Simulation summary

| formula | case | method | remark | result |
|---|---|---|---|---|
| gas-phase ligand exchange (hfac)Rh(CO)2 + HI → RhI(CO)2 + hfacH | Hhfac: hexafluoroacetylacetone (enol), hfac: hexafluoroacetylacetonate | transition-state theory with Eckart tunneling on r2SCAN-D4//ωB97X-D3(BJ) | the same calculation in ωB97M-V missed its lab check on rates | log10(k_∞/cm³ molecule⁻¹ s⁻¹) at 100 °C -21.9; log10(k_∞/cm³ molecule⁻¹ s⁻¹) at 200 °C -19.9; log10(k_∞/cm³ molecule⁻¹ s⁻¹) at 300 °C -18.6; log10(k_∞/cm³ molecule⁻¹ s⁻¹) at 400 °C -17.7 |
| amorphous InGaZnO4 quenched at 270 K/ps | O atom (neighbours Ga at 1.86 Å (which has 4 O), Zn at 2.06 Å (5 O), In at 2.22 Å (6 O)), defect-free, quenched sample 7, 1 eV broadening, energy scale calibrated to ZnO's measured peak | r2SCAN with half a core hole | not checked against measurements; a learned potential made the glass | O K-edge XANES peak height (absolute cross section, peak 1 of 3) 1.21 Mb; σ_abs at O K-edge peak 2 of 3 1.14 Mb; O K-edge absorption cross section at the 3rd of 3 peaks 0.41 Mb |
| (001)-oriented anatase TiO2 after surface hydroxylation (4.7 × 10¹⁴ terminal OH groups/cm²) | surface Ti atom (bonded to 5 O, and to F of the adsorbate; 1.6 Å below the adsorbate-free surface's top heavy atom; one of 3 alike) beside intact adsorbed HfF4, coverage 0.78 per nm² | PBEsol ΔSCF on r2SCAN+rVV10 geometries | its lab check passed, but had no case like this; the real surface's full reconstruction is left out; its calibration, in a metal, may not carry over; less sure for a transition metal in a compound | Ti 2p3/2 BE (vs. E_vac of the adsorbate-free surface, one-point calibration to experiment) 463.06 eV |
| Mn substituting for Mo at the coincidence interface of tetragonal MoSi2(110) with Ta-terminated WC-type TaN(0001) | one solute atom per 0.71 nm², matched at 4:9 surface cells, rotated by 0.1°, TaN strained by 2.8% and 2.5% | DFT (PBEsol) | not checked against measurements; an idealized interface, with no sites tried inside the TaN | minimum segregation energy over all sites, relative to a substitutional site in bulk MoSi2 (negative if bound) -0.82 eV |